According to DFT-r2SCAN, Sr2MgPt3Sn4 (P-4m2) has a wavelength (dip in reflectance) of 440 nm and a reflectance (dip in reflectance) of 32 %.
According to DFT-r2SCAN, KSrVO4 (Pnma) (remark: elastically unstable) has a density of 3.72 g/cm³.
At the r²SCAN+rVV10 level, C₁₄H₁₂CaN₂O₁₀ (#2) shows a field gradient Vzz (Ca) of -1.18 ×10²¹ V/m², a field gradient's asymmetry (Ca) of 0.20, a quadrupole coupling size (Ca) of 1.17 MHz and a highest NQR line (Ca) of 0.249 MHz.
At the DFT-r2SCAN level, La4N2S3 (C2/c) shows an elastic constant (C46) of -10.7 GPa.
At the DFT-r2SCAN level, CsK₂CoO₂ (#139) shows a mean Bader charge (Cs) of 0.72 e, a mean Bader charge (K) of 0.80 e, a mean Bader charge (Co) of 0.33 e and a mean Bader charge (O) of -1.32 e.
According to DFT-r2SCAN, Ti₅Pt₃O (#193) has a width of hyperbolic range of 0.00 eV and a mean interband ε2 from 800 to 2500 nm of 36.
At the DFT-r2SCAN level, AgCu₄(PO₄)₃ (#15) shows a hole mass (at 4° from the normal to the ab plane) of 37 m_e.
At the r²SCAN+U level, Mn₃Pa₂O₈ (#12) shows an energy above hull of 92 meV/atom, a density of 7.24 g/cm³ and a formation energy with spin-orbit coupling of -2.999 eV/atom.
According to r²SCAN+rVV10, Ca2Bi10O17 (Cm) has a mean Bader charge (Ca) of 1.63 e, a mean Bader charge (Bi) of 1.82 e and a mean Bader charge (O) of -1.26 e.
According to DFT-r2SCAN, Mg₂As₂O₇·2H₂O (#14) has an elastic constant (C11) of 162 GPa, an elastic constant (C12) of 31.3 GPa, an elastic constant (C13) of 37.2 GPa, an elastic constant (C22) of 87.3 GPa, an elastic constant (C23) of 30.4 GPa and an elastic constant (C33) of 116 GPa.
At the r²SCAN+U level, CoSn(SO₄)₂ (#2) shows a net magnetic moment of 0.00 μB/atom.
At the DFT-r2SCAN level, ZnP (#61) shows a mean electron effective mass of 0.31 m_e.
At the DFT-r2SCAN level, AgCu₂RuF₈ (#2) shows a bulk modulus of 50 GPa.
According to r²SCAN+U, Na₂CeCo₃F₁₂ (#166) has a quadrupole coupling size (Co) of 67.7 MHz and a highest NQR line (Co) of 13.4 MHz.
At the r²SCAN with spin–orbit coupling level, C₁₄H₁₂ClNO₂ (#2) shows a valence spin splitting of 0.00 meV, a valence spin splitting coefficient α of 0.00 eV Å, a conduction spin splitting of 0.00 meV and a conduction spin splitting coefficient α of 0.00 eV Å.
At the DFT-HSE06 level, RbAuF₂ (#194) shows a computed band gap of 4.55 eV.
According to DFT-r2SCAN, Tb₂Ti₃Si₄ (#92) has a mean interband ε2 from 800 to 2500 nm of 31.
At the DFT-r2SCAN level, Sc₂CrGa₃ (#194) shows a mean Bader basin volume (Sc) of 12.6 Å³, a mean Bader basin volume (Cr) of 15.8 Å³ and a mean Bader basin volume (Ga) of 20.7 Å³.
According to DFT-r2SCAN, NaBC₄O₈ (#63) has a mean Bader basin volume (Na) of 9.3 Å³, a mean Bader basin volume (B) of 1.2 Å³, a mean Bader basin volume (C) of 4.2 Å³ and a mean Bader basin volume (O) of 16.3 Å³.
According to r²SCAN+rVV10, Ca6YSe8 (Fm-3m) has a mean Bader charge (Ca) of 1.50 e, a mean Bader charge (Y) of 1.93 e and a mean Bader charge (Se) of -1.36 e.
According to DFT-r2SCAN, NbCo₅Ga₄ (#123) has an electrons per atom (filled shells, Ga 4p) of 2.4 and a band centre from the Fermi level (filled shells, Ga 4p) of -4.49 eV.
According to DFT-r2SCAN, MnPd₁₀ (#12) has an elastic constant (C46) of -0.3 GPa.
At the DFT-r2SCAN level, ZnIn₈Bi₂ (#71) shows an interband ε2 (3 eV) of 8.6 and an interband ε2 (5 eV) of 2.1.
At the DFT-r2SCAN level, Zr5FePt2 (Pbam) shows a nearest neighbours (Zr–Fe) of 2.30 Å and a nearest neighbours (Zr–Pt) of 2.74 Å.